Task: estimate the PBEsol on HSE06 geometries result for Os_Hf in monoclinic HfO2 (P21/c) (charge -3, spin 1/2, about C1 symmetry, nucleus: Os with 4 O at 1.97 to 2.09 Å and 1 Hf at 2.62 Å, part of the defect and with the most spin) (remark: this charge is never the stable one).
Answer: net unpaired spin inside the atomic Voronoi polyhedron 0.820 electrons